{"compound": "Ta2C", "space_group": "P-3m1", "system": "cadmium diffusing by the vacancy mechanism, on the Ta sublattice, in a pair with one Ta vacancy", "method": "DFT-r2SCAN", "magnetic moment of the cadmium atom in the minimum-energy configuration [Bohr magnetons]": 0, "relaxation volume Ω_rel of the lowest-energy state [Å3]": 0.6, "minimum Cd-C distance in the ground state [Å]": 2.49, "minimum Cd-Ta distance in the ground state [Å]": 2.84}